Calculated properties

the reaction Rh(acac)(CO)2* + H* → Rh(CO)2* + Hacac* on Rh(111) precovered with 5.1 H per nm² (1.57 nm² cell, Hacac: acetylacetone (enol), acac: acetylacetonate) was studied in rev-vdW-DF2 (remark: the barrier may be too low, as DFT didn't follow the whole path; DFT didn't follow the whole path), where its Rh-O distance in the transition state (breaking bond) equals 3.19 Å, its O-H distance in the transition state (forming bond) equals 0.98 Å, its magnitude of the transition state's imaginary frequency (rigid slab) equals 41 cm-1, its net Bader charge on the adsorbate in the transition state equals -0.50 e and its zero-point correction to the forward barrier equals 0.08 eV.